First-principles data

| crystal | system | theory | remark | ground-state QTAIM charge of O [e] | net Bader charge of the core-ionized oxygen atom, core-hole charge included [e] |
|---|---|---|---|---|---|
| bare a-HfO2 surface | surface O atom (bonded to H and 2 Hf; donating an H bond to O; 0.2 Å above the adsorbate-free surface's top heavy atom) beside reacted H2O (split into OH (on Hf) and H (on O)), at a coverage of 0.84/nm² | r²SCAN on r²SCAN+rVV10 geometries | one small patch, and a learned potential made the glass; other products may be lower | -1.36 | -0.85 |